First-principles data

compound  space group  functional  remark  calculated bandgap energy [eV]
MnHfF6  R-3  r²SCAN+U  -  5.16
LiBeBO3  P-6  r2SCAN meta-GGA  -  5.06
NaLaMg4P4  P2/c  HSE06 hybrid DFT  -  1.82
lithium tetrafluoroborate (LiBF4)  Pmn2_1  r²SCAN0  -  12.94
Cs2SnBiAs  C2/m  r2SCAN meta-GGA  -  0.93
potassium hexachlorohafnate (K2HfCl6)  P-31m  HSEsol  -  5.65
KNa4CuO3  P4mm  HSE06 hybrid DFT  -  3.31
TmAgTe2  R3m  HSE06 hybrid DFT  4f levels left out  1.27
LaCoH6  R-3m  DD-r²SCANH with spin-orbit coupling  -  3.56
Ba2Zn15Al2  R-3m  r2SCAN meta-GGA  -  0.00
CaBe(OH)4  I222  HSE06 hybrid DFT  -  6.66
bismuth monobromide (BiBr)  C2/m  HSE06 hybrid DFT  -  0.83
Co3Se2  P42/nnm  r2SCAN meta-GGA  -  0.00
KNaSb2O6  I-42m  HSE06 hybrid DFT  -  1.85
CsKCoO3  P2_1/m  HSE06 hybrid DFT  -  3.09
Ba2PtTiSe6  P-3m1  HSE06 hybrid DFT  -  0.76
Li3Tl  Pm-3m  r2SCAN meta-GGA  -  0.00
CsAgO  I4/mmm  r²SCAN+rVV10  -  1.80
BaGdScO4  P4/nmm  r2SCAN meta-GGA  -  3.26
K3TlO3  C2/m  an optimally tuned hybrid with spin-orbit coupling  -  3.59
Ca3As4  Ibam  GW (G₀W₀@r²SCAN)  -  0.70
BaZn4SiP2  P4/mmm  HSE06 hybrid DFT  -  0.00
Pt3Al3Sn4  Im-3m  DFT (PBE)  -  0.00
MnCoSi  Ima2  r2SCAN meta-GGA  -  0.00